DFT results

Formula  Case  Method  Remark  log10(k_rev/s⁻¹) at 300 °C, per site at unit coverages
formation of Ru(CH3CH(CH2)CH3)Cl(CO)3* and Al(CH3CH(CH2)CH3)2Cl* from RuCl(CO)3* and Al(CH3CH(CH2)CH3)3Cl* on the Al/Ru-terminated RuAl(110) slab  -  harmonic transition-state theory on RPBE//rev-vdW-DF2  a ligand is bound by another atom than usual; a much lower path may exist  -9.0
reaction SiH3Cl* → SiH3* + Cl* on Si-terminated tetragonal MoSi2(112) precovered with 1.8 C6H6 per nm²  supercell area of 1.65 nm²  harmonic transition-state theory on rev-vdW-DF2  this method missed its lab check on clean surfaces' barriers; an adsorbed state may be short-lived  -0.3
reaction TaHCp2(NH)* → TaHCp2* + NH* on N-terminated ε-TaN(10-11)  -  harmonic transition-state theory on optB88-vdW//rev-vdW-DF2  the same calculation in rev-vdW-DF2 missed its lab check on barriers; an adsorbate's ring lies on the surface, and has nearly left its metal  1.6
reaction IrCp(CO)2* → Ir(cyclo[CCHCHCHCH])(CO)2* + H* on Ir(211)  -  harmonic transition-state theory on r2SCAN+rVV10//rev-vdW-DF2  the same calculation in rev-vdW-DF2 missed its lab check on barriers; an adsorbate's ring lies on the surface, and has nearly left its metal; it probably has a faster way to split  -0.5